PbSc2Se4 (space group Pnma) by r²SCAN+rVV10 → electron effective mass for density of states calculations 1.15 m_e, hole density-of-states effective mass 1.12 m_e, smallest vertical gap to the next band up among states near the conduction band edge 0.00 eV, minimum directional electron effective mass 0.71 m_e, electron effective mass in the heaviest direction 1.05 m_e, splitting between the spin-up and spin-down conduction band minima 0.00 eV
HfSnO4 (space group Cmmm) by a calculation of effective masses (r²SCAN on HSE06's structure, without spin-orbit coupling) → electron effective mass for density of states calculations 0.37 m_e, hole density-of-states effective mass 1.79 m_e, mean hole effective mass m<sub>h</sub>* 1.84 m_e, smallest vertical gap to the next band up among states near the conduction band edge 1.94 eV, minimum directional electron effective mass 0.35 m_e, electron effective mass in the heaviest direction 0.43 m_e